Calculations on CsTlO2 (P63/mmc) with r2SCAN yield a DOS effective mass of electrons mde of 0.34 m₀, a m*_DOS,h of 11.09 m₀, an average hole effective mass (r2SCAN) of 1.94 m₀, a minimum energy separation to the next conduction band for states near the CBM of 0.74 eV, a smallest principal value of the conduction-band effective mass tensor of 0.35 m₀ and an electron effective mass in the heaviest direction of 0.36 m₀.
With r2SCAN+rVV10, we obtain for a (112)-oriented surface of orthorhombic GaNaCl4 (P212121, no. 19) a surface formation energy of 0.21 J m-2.
In experiments on PtTe2 (P-3m1), the formation enthalpy is -14 kcal/mol (298 K). Calculations on PtTe2 (P-3m1) with optB88-vdW yield a formation energy from the elements of -0.37 eV per atom.
With r2SCAN, we obtain for cubic Hf7Te (Fm-3m, no. 225) a shear modulus of 50 GPa and a Young's modulus of 130 GPa.
Calculations on zinc on the gallium site (Zn_Ga) in orthorhombic GaCdON (Pca21, no. 29) with r2SCAN, against HSE06's band edges yield an acceptor level above the VBM of 0.76 eV, a classical energy barrier to non-radiative capture at the defect of 0.29 eV and a photon energy at the acceptor emission maximum of 0.59 eV.
Calculations on interstitial Co in delafossite YCuO2 (R-3m) with r2SCAN yield a M_tot(host cell + one Co atom) − M_tot(host cell) of 1 Bohr magnetons.
Calculations on tetragonal ZnNdSbO (P4/nmm, no. 129) with the study of doping limits (r2SCAN, against HSE06's band edges) yield an E_CBM − E_pin for n-type doping of 0.32 eV, a p-type dopability limit above the valence band edge of -0.98 eV and a minimum of the electron and hole doping limits of -0.98 eV.
With r2SCAN, we obtain for SrCu2O3 (Cmmm) a ρ of 5.51 g/cm³, an energy relative to the most stable decomposition products of 8 meV per atom and a cohesive energy of the solid of 4.56 eV per atom.
Calculations on Ba8Ca8Mo7TeF56 (P1) with r2SCAN+U yield a B0 of 47 GPa.
With r2SCAN, we obtain for BaSrRuO4 (I4mm) (remark: the magnetic order is undecided) a largest local moment of 1.10 Bohr magnetons, a saturation magnetization of 0.23 T, an abs((N_↑ − N_↓)/(N_↑ + N_↓)) at EF of 95 % and an energy of the lowest non-ferromagnetic order relative to the ferromagnetic state of 2 meV per magnetic atom.
With r2SCAN, we obtain for silver dissolved at low concentration in W a ΔH_sol(Ag on W site) of 2.67 eV, a W-site substitutional solution enthalpy of Ag at solute saturation of 2.67 eV and a volume change per Ag atom substituting for W of 1.0 Å3.
Calculations on lead on the zinc site (Pb_Zn) in orthorhombic ordered Mg0.5Zn0.5Se (Pmn21, no. 31) with the study of a defect (r2SCAN, against HSE06's band edges) yield an E_form (mid-gap Fermi level, growth conditions favoring the defect) of 1.09 eV.
Calculations on a neutral O vacancy in cubic SrVO3 (Pm-3m) (O-rich) with r2SCAN yield a formation energy of 4.46 eV.
In the lab, GaV2C (P63/mmc) shows a density of 6.39 g/cm³ (theoretical density from lattice parameters). With r2SCAN, we obtain for hexagonal GaV2C (P63/mmc, no. 194) a ρ of 6.47 g/cm³, an energy relative to the most stable decomposition products of -62 meV per atom, a cohesive energy of the solid of 5.52 eV per atom and an electronic density of states at the Fermi level N(EF) of 0.58 per eV per atom.
Calculations on a neutral Se vacancy in Cs2Pd3Se4 (Fmmm) with r2SCAN yield a net magnetic moment of the vacancy supercell relative to the pristine supercell of 0.00 Bohr magnetons.
With r2SCAN, we obtain for Ba8HfTi7O24 (I4mm) a mean atomic volume of 13.1 Å³ per atom.
With r2SCAN+rVV10, against HSE06's band edges, we obtain for phosphorus on the sulfur site (P_S) in monoclinic GaAgTeS (Cc, no. 9) a depth of the defect's deepest level from the nearer band edge of 0.50 eV and a depth of the impurity acceptor level above the top of the valence band of 0.50 eV.
Calculations on orthorhombic BiDySe3 (Pnma, no. 62) with HSE06 (remark: 4f levels left out) yield a calculated min. direct gap of 1.80 eV.
Calculations on tetragonal Pd2YSr (P4/mmm, no. 123) with r2SCAN yield a ρ of 6.87 g/cm³, an energy relative to the most stable decomposition products of 19 meV per atom, a cohesive energy of the solid of 4.28 eV per atom and an electronic density of states at the Fermi level N(EF) of 0.55 per eV per atom.
Calculations on monoclinic CuP2 (P21/c, no. 14) with derived from HSE06, and from the study of doping limits (r2SCAN, against HSE06's band edges) yield a width of the Fermi-level window between the doping limits of 2.18 eV.
Calculations on rhombohedral HfMgO3 (R-3, no. 148) with r2SCAN+rVV10 yield a shear modulus of 84 GPa and a Young's modulus of 214 GPa.
With r2SCAN, we obtain for rhombohedral MgCN2 (R-3m, no. 166) a splitting between the lowest and next conduction bands at the conduction band minimum of 3.37 eV, a smallest separation ΔE_min to the next band for near-edge hole states of 0.00 eV, a hole effective mass in the lightest direction of 1.42 m₀, a hole effective mass in the heaviest direction of 1.68 m₀, a magnitude of the exchange splitting of the valence band edge of 0.00 eV and a separation ΔE between the top valence band and the next lower band at the hole band edge of 0.00 eV.
With r2SCAN, we obtain for InTaO4 (C2/m) a calculated band gap of 4.11 eV.
Calculations on monoclinic SnHfO4 (P2/c, no. 13) with r2SCAN yield a shear modulus of 88 GPa and a Young's modulus of 230 GPa.